First-principles data

Si(110) with an overlayer of SiO2, Si atom (bonded to 2 O at 1.61 to 1.62 Å, 1 S at 2.11 Å and 1 Si at 2.33 Å; bonded to the added S; 1.3 Å into the amorphous SiO2 from the interface) at a Si dangling bond (backed by two O and one Si) with added SH (charge 0; 2.1 Å into the amorphous SiO2 from the interface) in a stack | HSE06 (remark: one small model of the interface) | q_IAO(Si) in the ground state: 1.23 e
SiO2/Si3N4 stack, Si atom (bonded to 1 O at 1.64 Å and 3 N at 1.75 to 1.78 Å; 3.6 Å from the defect's centre; 1.6 Å into the amorphous Si3N4 from the interface) at an N vacancy with added Cl (charge +2; 1.9 Å into the amorphous SiO2 from the interface) in a stack | HSE06 (remark: one small model of the interface; atoms move off their sites) | q_IAO(Si) in the ground state: 1.54 e
Hf0.5Zr0.5O2/SiO2/Si(001), Si atom (bonded to 1 H at 1.60 Å and 3 Si at 2.33 to 2.35 Å; bonded to the added H; 7.0 Å into the Si from the Si/SiO2 interface at the channel's lower face) at interstitial H (charge +1; 7.8 Å into the Si from the Si/SiO2 interface at the channel's lower face) in a stack | HSE06 (remark: one small model of the interface) | q_IAO(Si) in the ground state: 0.22 e